First-principles data

formula, space group, functional, ΔH_mix relative to Ga₄AlAs₃Sb₂ (R3m) and In₄AlAs₃Sb₂ (R3m) [meV per atom]
In₃GaAlAs₃Sb₂, Cm, DFT-r2SCAN, 10.10
In2Ga2AlAs3Sb2, Cm, DFT-r2SCAN, 9.868